Calculated properties

Calculations on V_O with added F near the a-HfO2/a-InGa3Zn2O8 interface (z = 6.3 Å into amorphous InGa3Zn2O8, with z = 0 at interface 1) with HISS (remark: one site in one model; shallow levels aren't counted; includes a wider rearrangement of the stack) yield a stable charge state across the a-InGa3Zn2O8 band gap of 1 e.